Simulation summary

K2HgF4 [I4/mmm, tetragonal] / SevenNet-0+D3(BJ) (machine-learned potential) / lowest optical phonon at the zone centre (negative if imaginary) -63.00 cm⁻¹
InGaAlP3 [P3m1, trigonal], P3m1 configuration, 0% heteroatomic pairs / PBE / computed band gap 1.05 eV